Computed values

a parallel bilayer of BN sliding from Ab Bc to Ab Ca stacking, at -1% biaxial strain, sites lettered from the bottom, anions in capitals / r²SCAN+rVV10 (remark: not checked against measurements) / energy of a shear domain wall (Frenkel-Kontorova model): 0.747 eV/nm / energy of a tensile domain wall (Frenkel-Kontorova model): 1.211 eV/nm / width of a tensile domain wall (Frenkel-Kontorova model): 11.24 nm
stack of two antiparallel PtSe₂ monolayers slipping from the AbC AcB to the AbC BaC stacking sequence, at 2 GPa vertical pressure, sites listed from the bottom up, capitals for anions / optB86b-vdW (remark: not checked against measurements; sensitive to the choice of valence shells) / energy of a shear domain wall (Frenkel-Kontorova model): 1.174 eV/nm / energy of a tensile domain wall (Frenkel-Kontorova model): 1.958 eV/nm / width of a tensile domain wall (Frenkel-Kontorova model): 3.50 nm
an antiparallel bilayer of ZrSe2 sliding from AbC AcB to AbC BaC stacking, sites lettered from the bottom, anions in capitals / r²SCAN+rVV10 (remark: not checked against measurements) / energy of a shear domain wall (Frenkel-Kontorova model): 0.640 eV/nm / energy of a tensile domain wall (Frenkel-Kontorova model): 1.005 eV/nm / width of a tensile domain wall (Frenkel-Kontorova model): 7.20 nm
R-stacked bilayer H-MoTe₂ along the AbA BcB → AbA CaC sliding path, strain: +1% biaxial, stacking order: bottom → top, anions: uppercase / r²SCAN+rVV10 (remark: not checked against measurements) / energy of a shear domain wall (Frenkel-Kontorova model): 0.822 eV/nm / energy of a tensile domain wall (Frenkel-Kontorova model): 1.330 eV/nm / width of a tensile domain wall (Frenkel-Kontorova model): 5.65 nm
parallel bilayer InSe sliding from the AbbA BccB to the AbbA CaaC configuration, at 8 GPa vertical pressure, sites listed from the bottom up, capitals for anions / optB86b-vdW (remark: not checked against measurements; sensitive to the choice of valence shells) / energy of a shear domain wall (Frenkel-Kontorova model): 1.371 eV/nm / energy of a tensile domain wall (Frenkel-Kontorova model): 2.274 eV/nm / width of a tensile domain wall (Frenkel-Kontorova model): 2.33 nm
parallel-aligned WSe₂ bilayer undergoing in-plane interlayer translation from AbA BcB to AbA CaC registry, strain: +4% biaxial, stacking order: bottom → top, anions: uppercase / optB86b-vdW (remark: not checked against measurements; sensitive to the choice of valence shells) / energy of a shear domain wall (Frenkel-Kontorova model): 0.874 eV/nm / energy of a tensile domain wall (Frenkel-Kontorova model): 1.376 eV/nm / width of a tensile domain wall (Frenkel-Kontorova model): 5.56 nm
stack of two antiparallel PtS₂ monolayers slipping from the AbC AcB to the AbC BaC stacking sequence, strain: +2% biaxial, stacking order: bottom → top, anions: uppercase / rev-vdW-DF2 (remark: not checked against measurements; sensitive to the choice of valence shells) / energy of a shear domain wall (Frenkel-Kontorova model): 0.968 eV/nm / energy of a tensile domain wall (Frenkel-Kontorova model): 1.554 eV/nm / width of a tensile domain wall (Frenkel-Kontorova model): 4.79 nm
parallel-aligned MoS₂ bilayer undergoing in-plane interlayer translation from AbA BcB to AbA CaC registry, strain: +4% biaxial, stacking order: bottom → top, anions: uppercase / optB86b-vdW (remark: not checked against measurements; sensitive to the choice of valence shells) / energy of a shear domain wall (Frenkel-Kontorova model): 0.872 eV/nm / energy of a tensile domain wall (Frenkel-Kontorova model): 1.419 eV/nm / width of a tensile domain wall (Frenkel-Kontorova model): 5.50 nm
parallel-aligned WS₂ bilayer undergoing in-plane interlayer translation from AbA BcB to AbA CaC registry, strain: -2% biaxial, stacking order: bottom → top, anions: uppercase / rev-vdW-DF2 (remark: not checked against measurements; sensitive to the choice of valence shells) / energy of a shear domain wall (Frenkel-Kontorova model): 1.029 eV/nm / energy of a tensile domain wall (Frenkel-Kontorova model): 1.629 eV/nm / width of a tensile domain wall (Frenkel-Kontorova model): 7.21 nm
bilayer α-In₂Se₃ (tetrahedral sides facing away from each other) sliding from AbBcA BaCcB to AbBcA CbAaC stacking, strain: -2% biaxial, stacking order: bottom → top, anions: uppercase / rev-vdW-DF2 (remark: not checked against measurements; a layer's own planes slip at some shifts, so it may keep its form only by symmetry; sensitive to the choice of valence shells) / energy of a shear domain wall (Frenkel-Kontorova model): 0.647 eV/nm / energy of a tensile domain wall (Frenkel-Kontorova model): 1.216 eV/nm / width of a tensile domain wall (Frenkel-Kontorova model): 6.32 nm